DFT results

Fe5CoPtNi (P4/mmm), +1.6% uniaxial strain along [010] | MACE-MPA-0 (machine-learned potential) | volume 12.4 Å3/atom
As1 Br1 Sn2 (Amm2, orthorhombic), at 0.5 GPa | rVV10 (remark: doubtful) | density of states within about 0.2 eV of the Fermi energy 0.136 states/eV per atom
CdSnSeTe (P-6m2) | DFT-LDA | volume 32.9 Å3/atom
Ge2Si3 (C2/m), -1.2% biaxial strain in the (001) plane | Tersoff (force field) | volume 20.7 Å3/atom
Pd1 Pt1 Te2 (P-3m1, trigonal) | SevenNet-0 (machine-learned potential) | bulk modulus K 103 GPa
ordered Cd₀.₅Zn₀.₅O (Pmc2₁, orthorhombic), +1% uniaxial strain along [100] | DFT (PBE) | maximum distance from Cd to its first-shell neighbors 2.256 angstrom | average strain perpendicular to the loading direction -0.354 %
GeSb2Te4, sheet | HSE06@PBE | theoretical direct band gap 0.891 eV
Ge1 Si5 W3 (Cm, monoclinic) | PBE+SOC | density of states within about 0.2 eV of the Fermi energy 0.105 states/eV per atom